DFT results

* Y4Al2O (I4/mmm, #139): r²SCAN nearest neighbours (Y–O) 2.29 Å, nearest neighbours (Y–Al) 3.12 Å
* MgAg6Al (P4/mmm, #123): r²SCAN nearest neighbours (Ag–Ag) 2.83 Å, nearest neighbours (Ag–Al) 2.87 Å, nearest neighbours (Mg–Ag) 2.87 Å
* Hf2Ru5GeB2 (P4/mbm, #127): r²SCAN nearest neighbours (Ru–B) 2.20 Å, nearest neighbours (Ru–Ge) 2.59 Å, nearest neighbours (Hf–B) 2.64 Å
* Co19Ge12 (P1, #1): r²SCAN nearest neighbours (Co–Ge) 2.31 Å, nearest neighbours (Co–Co) 2.40 Å
* Cr2NiIr9 (P4/mmm, #123): r²SCAN nearest neighbours (Cr–Ir) 2.65 Å, nearest neighbours (Ir–Ir) 2.68 Å, nearest neighbours (Ni–Ir) 2.68 Å
* Ti2PdCu (P4/mmm, #123): r²SCAN nearest neighbours (Ti–Cu) 2.75 Å, nearest neighbours (Ti–Pd) 2.75 Å
* Zr6RhSn (Pm-3, #200): r²SCAN nearest neighbours (Zr–Zr) 2.67 Å, nearest neighbours (Zr–Rh) 3.07 Å, nearest neighbours (Zr–Sn) 3.11 Å
* Mg3InN (Pm-3m, #221): r²SCAN nearest neighbours (Mg–N) 2.18 Å, nearest neighbours (Mg–In) 3.08 Å
* Sr2Pd6AuSb (C2/m, #12): r²SCAN nearest neighbours (Pd–Sb) 2.58 Å, nearest neighbours (Pd–Au) 2.71 Å, nearest neighbours (Sr–Pd) 3.24 Å
* Tl2HgF8 (C2/m, #12): r²SCAN nearest neighbours (Hg–F) 2.12 Å, nearest neighbours (Tl–F) 2.14 Å
* Ir6GaAl5 (Cmmm, #65): r²SCAN nearest neighbours (Ir–Al) 2.59 Å, nearest neighbours (Ir–Ga) 2.60 Å
* GaPOSe3 (P1, #1): r²SCAN nearest neighbours (P–O) 1.55 Å, nearest neighbours (Ga–O) 1.92 Å, nearest neighbours (P–Se) 2.21 Å
* La5Ge2Bi2 (Cmce, #64): r2SCAN+rVV10 nearest neighbours (La–Ge) 3.10 Å, nearest neighbours (La–Bi) 3.31 Å
* Sc2Co2In (Cmmm, #65): r²SCAN nearest neighbours (Co–Co) 2.32 Å, nearest neighbours (Sc–Co) 2.65 Å, nearest neighbours (Co–In) 2.80 Å
* SmCoH6 (R-3m, #166): r²SCAN nearest neighbours (Co–H) 1.51 Å, nearest neighbours (Sm–H) 2.42 Å
* Pb2MgWO6 (Fm-3m, #225): r²SCAN nearest neighbours (W–O) 1.92 Å, nearest neighbours (Mg–O) 2.07 Å, nearest neighbours (Pb–O) 2.82 Å